Computed values

crystal	space group	system	method	remark	result
monoclinic ZrO2	P21/c	Cl on O's site next to La on Zr's site, charge -1, spin 1/2, on the O site with 3 Zr at a mean 2.09 Å, about C1 symmetry, nucleus: Zr with 7 O at 2.05 to 2.28 Å, 5.57 Å from the atom with the most spin	DD-PBE0 on HSE06 geometries	-	spin-up minus spin-down electron count in the atom's Voronoi cell 0.005 electrons
3C-SiC (F-43m) with Tl on 3.12% of the C sites (1.5×10²¹ cm⁻³)	-	periodic array of neutral dopants, at the undoped r2SCAN lattice	DFT (r2SCAN)	not checked against measurements	average linear lattice strain if the cell were allowed to relax 1.163 %; relative change in lattice parameter per unit dopant concentration 7.69 Å^3; calculated change in E_g due only to the lattice strain from the dopants 0.023 eV
α-cristobalite SiO2(101) with 4.9 single silanols per nm²	-	reaction O-InMe2* + H2Se → O-InMe(SeH)* + CH4 (co-reactant's ligand exchange; following O-H* + InMe3 → O-InMe2* + CH4; the grafted In is bonded to one O and one OH of the surface), 1.63 nm² cell	r2SCAN+rVV10	-	highest occupied level of the slab relative to the vacuum level after the reaction and removal of any gaseous product -6.48 eV; slab LUMO energy relative to vacuum after the reaction step (any gaseous product removed) -1.70 eV; Δμ_⊥ per cell after the step vs. the surface before it (positive outward, any gas product removed) -0.03 e Å
α-GaN	-	hydrogen–indium defect pair (Hᵢ–In_Ga), net spin 1 μB at charge 0 and 0 μB at charge -1, in a metastable form at charge 0	HISS	one charge is never the lowest (negative U); the pair isn't bound at some charges; such values missed their lab check	photoluminescence linewidth at 0 K for recombination of a valence-band hole with the defect in charge state -1 0.45 eV
Cl-loss channel forming WClBr₃⁻ in DEA to gaseous WCl₂Br₃	-	-	CCSD(T)//ωB97X-D3(BJ)	not checked against measurements; a large triples correction	0 K thermochemical threshold energy 0.29 eV
transition-state structure for N diffusing into the Ru(101̄0) slab	-	the most weakly bound atom of an adsorbed layer of 10.1 N atoms/nm² (7 per cell), with the others left on the surface, between its most stable site up to 2.15 Å deep and that 2.15 to 4.3 Å deep	rev-vdW-DF2	the saddle leads to a state with another adatom moved	h_N above the clean-surface top atomic plane -2.27 Å; nearest-neighbor N–Ru distance 1.83 Å; shortest distance from this nitrogen atom to another nitrogen atom of the layer 4.10 Å; net Bader charge of N -0.93 e
wurtzite AlN	P63mc	Mg on Al's site next to interstitial H, net spin 0 μB at charge 0 and 1 μB at charge -1, in a metastable form at charge -1	HISS	one charge is never the lowest (negative U); from an extrapolated curve; such values missed their lab check	Franck–Condon shift d_FC in charge state -1, from the geometry of charge state 0 1.96 eV
HCOOH(ads) → COOH(ads) + H(ads) on the Pt(111) surface	-	-	harmonic transition-state theory on rev-vdW-DF2	this method missed its lab check on barriers	log10(k_f/s⁻¹) at 200 °C 6.8; log10(k_f/s⁻¹) at 300 °C 7.9; log10(k_f/s⁻¹) at 400 °C 8.7; log10 of the reverse rate coefficient in s⁻¹ per surface site at 300 °C, for unit coverages of the reacting species 3.5; log10 of the fraction of gas-phase collisions with the surface that lead to reaction at 300 °C -3.3
dissociation step *SiCl₃CH₃ → *CH₃ + *SiCl₃ on the (0001) facet of Co	-	-	RPBE//rev-vdW-DF2	not checked against measurements	reaction energy E_rxn, non-interacting separate adsorbates -0.04 eV
gaseous GaH3(OH2)	-	name: aquatrihydridogallium	binary-encounter-Bethe (BEB) theory on G0W0 levels//ωB97X-D3(BJ)	not checked against measurements	Maxwell-averaged electron ionisation rate coefficient ⟨σv⟩ at T_e = 2 eV 2e-16 m³/s; Maxwell-averaged electron ionisation rate coefficient ⟨σv⟩ at T_e = 3 eV 1.6e-15 m³/s; Maxwell-averaged electron ionisation rate coefficient ⟨σv⟩ at T_e = 5 eV 1e-14 m³/s; Maxwell-averaged electron ionisation rate coefficient ⟨σv⟩ at T_e = 10 eV 5e-14 m³/s
bare (110) facet of InAs	-	etch step (*AsH)(*Cl)InCl2 → the surface without it + InCl3(g) (InCl3 leaving; once the site has reacted with 3 HCl), 1.57 nm² cell	HSE06-D3(BJ)//r2SCAN+rVV10	not checked against measurements	ΔE_r for forming the separated products 2.05 eV; energy change on desorption of the gaseous product 2.05 eV
S_As near the Al₂O₃/As-terminated In₀.₅Ga₀.₅As(001) interface	-	4.0 Å into the In0.5Ga0.5As from interface 1, the upper As-terminated (001) face of In0.5Ga0.5As against Al2O3	HISS	one site in one model; shallow levels aren't counted	charge state stable throughout the band gap of In₀.₅Ga₀.₅As 1 e